Compound & Symmetry & System & Method & Remark & Result \\
\hline
Ga₄Al₂N₅P & P3m1 & +2.4% biaxial strain in the (0001) plane & PET-OMAD-S (machine-learned potential) & - & energy relative to the unstrained cell 13.55 meV/atom; mean in-plane stress, positive in tension 7.079 GPa \\
CrMoN₂ & P-3m1 & -2% biaxial strain in the (10-10) plane & SevenNet-l3i5 (machine-learned potential) & - & energy relative to the unstrained cell 12.07 meV/atom; mean in-plane stress, positive in tension -10.04 GPa \\
SrPbNb₂O₆ & P4/mmm & -1% uniaxial strain along [001] & PET-MAD-S 1.6 (machine-learned potential) & - & energy relative to the unstrained cell 1.284 meV/atom; uniaxial stress, positive in tension -3.197 GPa \\
YSc₂N₃ & P4/mmm & -0.75% biaxial strain in the (100) plane & PET-MAD-S 1.6 (machine-learned potential) & - & energy relative to the unstrained cell 1.813 meV/atom; mean in-plane stress, positive in tension -3.108 GPa \\
strontium gallium tantalate & I4/m & -0.5% biaxial strain in the (001) plane & PET-OMat-S+D3(BJ) (machine-learned potential) & - & energy relative to the unstrained cell 0.489 meV/atom; mean in-plane stress, positive in tension -1.281 GPa \\
MgZn₃O₄ & P-4m2 & +1.5% uniaxial strain along [110] & r²SCAN+rVV10 & - & energy relative to the unstrained cell 0.491 meV/atom; uniaxial stress, positive in tension 0.930 GPa \\
SiGe & P6₃mc & -3% biaxial strain in the (11-20) plane & DFT-PBEsol & - & energy relative to the unstrained cell 22.10 meV/atom; mean in-plane stress, positive in tension -5.469 GPa \\
Mg₃ZnO₄ & Pm-3m & -4.5% uniaxial strain along [111], other dimensions held & DFT-PBE & - & energy relative to the unstrained cell 21.18 meV/atom; uniaxial stress, positive in tension -15.36 GPa \\
ScIn₃O₆ & R3 & -2% uniaxial strain along [0001] & MACE-MPA-0 (machine-learned potential) & - & energy relative to the unstrained cell 2.567 meV/atom; uniaxial stress, positive in tension -3.164 GPa \\
Cd₄HgS₅ & I-4m2 & +3% shear strain between [100] and [001] & PET-OMat-S (machine-learned potential) & - & energy relative to the unstrained cell 1.918 meV/atom; shear stress 0.772 GPa \\
MgNiCr₄O₈ & F-43m & +3.6% biaxial strain in the (111) plane & DFT-PBEsol & - & energy relative to the unstrained cell 22.38 meV/atom; mean in-plane stress, positive in tension 10.08 GPa \\
Ga₃AlN₄ & P3m1 & -1.6% uniaxial strain along [0001] & GFN1-xTB (tight binding) & - & energy relative to the unstrained cell 1.807 meV/atom; uniaxial stress, positive in tension -2.838 GPa \\
cotunnite (plumbous chloride) & Pnma & +1.2% biaxial strain in the (010) plane & PET-OMat-S (machine-learned potential) & - & energy relative to the unstrained cell 0.445 meV/atom; mean in-plane stress, positive in tension 0.194 GPa \\
CdZnCl2Br2 & Cm & +3% biaxial strain in the (100) plane & PET-MAD-S 1.6+D3(BJ) (machine-learned potential) & - & energy relative to the unstrained cell 10.91 meV/atom; mean in-plane stress, positive in tension 2.273 GPa \\
LaCrGe₃ & P6₃/mmc & -1.5% uniaxial strain along [11-20] & PET-OMat-S (machine-learned potential) & - & energy relative to the unstrained cell 2.494 meV/atom; uniaxial stress, positive in tension -2.741 GPa \\
ZnAl2O4 spinel & Fd-3m & -0.8% uniaxial strain along [001] & rigid-ion Morse (force field) & - & energy relative to the unstrained cell 0.254 meV/atom; uniaxial stress, positive in tension -1.091 GPa \\
Sn₈C₇Ge & P3m1 & -0.8% biaxial strain in the (0001) plane & rev-vdW-DF2 & doubtful & energy relative to the unstrained cell 1.681 meV/atom \\
In₂Ga₂SSe₃ & P3m1 & -3% uniaxial strain along [11-20] & SevenNet-0+D3(BJ) (machine-learned potential) & - & energy relative to the unstrained cell 4.358 meV/atom; uniaxial stress, positive in tension -1.778 GPa \\
Ni₃Zn₃Ge₂ & Pmm2 & +3.38% shear strain between [001] and [010] & PET-OMAD-S (machine-learned potential) & - & energy relative to the unstrained cell 2.127 meV/atom; shear stress 1.626 GPa \\
Na₂Sb₄O₁₁ & R-3c & +2% biaxial strain in the (10-10) plane, other dimensions held & PET-OMat-S+D3(BJ) (machine-learned potential) & - & energy relative to the unstrained cell 9.256 meV/atom; mean in-plane stress, positive in tension 5.846 GPa \\
SrPbHfTiO₆ & Pmmm & +1.5% biaxial strain in the (001) plane & PET-OMAD-S+D3(BJ) (machine-learned potential) & - & energy relative to the unstrained cell 5.796 meV/atom; mean in-plane stress, positive in tension 4.755 GPa \\
ZrTi₆N₇ & C2/m & +0.8% biaxial strain in the (001) plane & GFN1-xTB (tight binding) & - & energy relative to the unstrained cell 1.997 meV/atom; mean in-plane stress, positive in tension 3.311 GPa \\
SnSi₇ & P-43m & -0.5% biaxial strain in the (001) plane & PET-OMAD-S (machine-learned potential) & - & energy relative to the unstrained cell 0.368 meV/atom; mean in-plane stress, positive in tension -0.574 GPa \\
In₂Ga₂P₃As & R3m & +3% biaxial strain in the (0001) plane, other dimensions held & RPBE & - & energy relative to the unstrained cell 18.22 meV/atom; mean in-plane stress, positive in tension 3.556 GPa \\
germanium(II) sulfide & - & sheet, -0.5% biaxial strain in its plane & DFT-PBE & - & energy relative to the unstrained cell 0.524 meV/atom; mean in-plane stress, positive in tension -0.253 N/m \\
HfSn3S8 & P2/m & +1% biaxial strain in the (001) plane & PBE+D3(BJ) & - & energy relative to the unstrained cell 1.943 meV/atom; mean in-plane stress, positive in tension 1.426 GPa \\
Al₂NP & P3m1 & -0.5% biaxial strain in the (0001) plane & DFT-PBEsol & - & energy relative to the unstrained cell 0.588 meV/atom; mean in-plane stress, positive in tension -1.170 GPa \\
In3GaPSb3 & Pmm2 & +1.2% uniaxial strain along [001] & r²SCAN+rVV10 & - & energy relative to the unstrained cell 0.559 meV/atom; uniaxial stress, positive in tension 0.500 GPa \\
In₂NAs & Pmn2₁ & +3.6% biaxial strain in the (001) plane & DFT-PBE & doubtful & energy relative to the unstrained cell 20.50 meV/atom \\
In₂Ga₂PAs₂Sb & Pmm2 & +1.6% uniaxial strain along [001], other dimensions held & PET-OMat-S (machine-learned potential) & - & energy relative to the unstrained cell 1.672 meV/atom; uniaxial stress, positive in tension 1.222 GPa \\
TiGeO₄ & P-42₁m & -2.25% biaxial strain in the (001) plane & rigid-ion Morse (force field) & - & energy relative to the unstrained cell 15.71 meV/atom; mean in-plane stress, positive in tension -11.66 GPa \\
SnGe3Si12 & Cm & +2.4% biaxial strain in the (100) plane & DFT-PBEsol & - & energy relative to the unstrained cell 12.37 meV/atom; mean in-plane stress, positive in tension 3.791 GPa \\